Calculated properties

| Crystal | Case | Functional | Remark | Gibbs adsorption energy within the harmonic approximation at 200 °C and 10 Pa [eV] | Gibbs adsorption energy within the harmonic approximation at 300 °C and 10 Pa [eV] | Gibbs adsorption energy within the harmonic approximation at 400 °C and 10 Pa [eV] |
|---|---|---|---|---|---|---|
| MoH2Cp2 adsorbed on Mo(110) | - | rev-vdW-DF2 | this method missed its lab check on binding energies; some starts fell apart, so it may be short-lived | -1.68 | -1.39 | -1.10 |
| Al(CH₃)Cl₂ adsorbate on Rh(211) | - | optB88-vdW//rev-vdW-DF2 | the same calculation in rev-vdW-DF2 missed its lab check on binding energies; some starts fell apart, so it may be short-lived | -1.32 | -1.05 | -0.78 |
| cyclic CH₂CH₂CH₂CH₂CH₂CH₂ adsorbed on Si-terminated Mo₃Si(110) | - | r2SCAN+rVV10//rev-vdW-DF2 | the same calculation in rev-vdW-DF2 missed its lab check on binding energies | 0.57 | 0.79 | 1.01 |
| CH₃CHO adsorbate on Ru(10-15) | - | RPBE//rev-vdW-DF2 | the same calculation in rev-vdW-DF2 missed its lab check on binding energies | 0.43 | 0.71 | 0.98 |
| CH₃I adsorbed on the Mo/N-terminated (001) surface of β-Mo₂N | - | r2SCAN+rVV10//rev-vdW-DF2 | the same calculation in rev-vdW-DF2 missed its lab check on binding energies | -0.13 | 0.09 | 0.30 |
| Ti(CH3CH(CH3)O)4 adsorbed on Al-terminated γ-TiAl(110) | - | rev-vdW-DF2 | this method missed its lab check on binding energies | -1.37 | -0.98 | -0.59 |
| Al/Co-terminated CoAl(110) with adsorbed CH₂NCCH | - | r2SCAN+rVV10//rev-vdW-DF2 | the same calculation in rev-vdW-DF2 missed its lab check on binding energies; the slab's lower magnetic state isn't used | -2.45 | -2.15 | -1.85 |
| Co/Si-terminated CoSi(100) with adsorbed SiO | - | optB88-vdW//rev-vdW-DF2 | the same calculation in rev-vdW-DF2 missed its lab check on binding energies | -1.17 | -0.92 | -0.68 |
| HF adsorbed on Al-terminated RuAl(100) | - | r2SCAN+rVV10//rev-vdW-DF2 | the same calculation in rev-vdW-DF2 missed its lab check on binding energies; some starts fell apart, so it may be short-lived | 0.60 | 0.80 | 0.99 |
| SiBr4 adsorbed on Mo/Si-terminated tetragonal MoSi2(110) | - | rev-vdW-DF2 | this method missed its lab check on binding energies | -1.27 | -1.03 | -0.78 |
| ZrCl4 adsorbed on Si-terminated ZrSi2(021) (axes c < a < b) | - | optB88-vdW//rev-vdW-DF2 | the same calculation in rev-vdW-DF2 missed its lab check on binding energies | -0.23 | 0.04 | 0.31 |
| TiF₃ on Si-terminated C54-TiSi₂(111) | - | r2SCAN+rVV10//rev-vdW-DF2 | the same calculation in rev-vdW-DF2 missed its lab check on binding energies | -0.52 | -0.27 | -0.03 |
| Al/Ir-terminated IrAl(110) with adsorbed IrF₅ | - | r2SCAN+rVV10//rev-vdW-DF2 | the same calculation in rev-vdW-DF2 missed its lab check on binding energies; some starts fell apart, so it may be short-lived | -4.71 | -4.40 | -4.09 |
| Ta(CH₃O)₅ adspecies on the Al termination of Al₃Ta(110) | - | rev-vdW-DF2 | this method missed its lab check on binding energies; some starts fell apart, so it may be short-lived | -1.73 | -1.40 | -1.07 |
| CH2NH adsorbed on Si-terminated CoSi2(111) | - | r2SCAN+rVV10//rev-vdW-DF2 | the same calculation in rev-vdW-DF2 missed its lab check on binding energies | -0.53 | -0.25 | 0.02 |
| H₂O adspecies on the Si termination of Mo₅Si₃(110) | - | r2SCAN+rVV10//rev-vdW-DF2 | the same calculation in rev-vdW-DF2 missed its lab check on binding energies | 0.55 | 0.76 | 0.97 |
| CH₂F₂ adsorbate on Ir(211) | - | optB88-vdW//rev-vdW-DF2 | the same calculation in rev-vdW-DF2 missed its lab check on binding energies | 0.72 | 0.93 | 1.14 |
| SiCl₃CH₃ adsorbate on Cu(111) | - | optB88-vdW//rev-vdW-DF2 | the same calculation in rev-vdW-DF2 missed its lab check on binding energies | 0.67 | 0.90 | 1.14 |
| Al/Rh-terminated RhAl(110) with adsorbed cyclo-CH₂CH₂CH₂CH₂CH₂ | - | r2SCAN+rVV10//rev-vdW-DF2 | the same calculation in rev-vdW-DF2 missed its lab check on binding energies | 0.47 | 0.71 | 0.96 |
| SiH₃I/RuSi(110) (CsCl-type, Ru/Si-terminated) | - | rev-vdW-DF2 | this method missed its lab check on binding energies; a pose with a barely broken bond is lower; some starts fell apart, so it may be short-lived | -0.53 | -0.27 | -0.02 |
| tmeda adsorbed on Si-terminated NiSi2(111) | tmeda: tetramethylethylenediamine | rev-vdW-DF2 | this method missed its lab check on binding energies | 0.02 | 0.32 | 0.62 |
| cyclo[CH2CH2CH2CH2CH2CH2CH2CH2] adsorbed on Si-terminated PtSi(011) (axes b < a < c) | - | r2SCAN+rVV10//rev-vdW-DF2 | the same calculation in rev-vdW-DF2 missed its lab check on binding energies | 0.57 | 0.81 | 1.05 |
| Hf/N-terminated HfN(100) with adsorbed O₂ | - | rev-vdW-DF2 | this method missed its lab check on binding energies; the program warned about an electronic state | -2.93 | -2.68 | -2.43 |
| Al(N(CH₃)₂)I2 adsorbed at the Al/Sc-terminated (111) face of Al₃Sc | - | rev-vdW-DF2 | this method missed its lab check on binding energies | -0.99 | -0.71 | -0.43 |